Calculated properties

r2SCAN+rVV10 predicts that an individual Ir adatom on Al(111) at +1.5% (tensile) in-plane biaxial strain has an energy in the hcp hollow less that in the fcc hollow of -0.288 eV.